First-principles data

CoCuO₂ delafossite, gap: HSE06, wavelength: 240, period: 100, width: 30, height: 150
functional: Meep, on r2SCAN+U with the gap of HSE06
wire-grid polarisation extinction ratio for 240 nm light: 43.9 dB
wire-grid transmission for the passed polarisation at 240 nm: 38 %